DFT results

Formula; Space group; Case; Functional; Result
tetragonal Hf₂Ir; I4/mcm, no. 140; -; r²SCAN; "lattice constant a 6.424 Å; lattice constant c 5.740 Å"
orthorhombic NiRb₂Sb₂; Cmcm, no. 63; (100) surface, slab thickness = 14.7 Å; GGA-PBEsol; electron affinity 2.53 eV